Formula, Space group, Method, Remark, Formation energy referenced to the Pm phases of Mo2S2SeTe and Ti2S2SeTe [meV/atom]
TiMoS2SeTe, Pm, vdW-DF, doubtful: it includes the strain energy of another functional's geometry, 39.95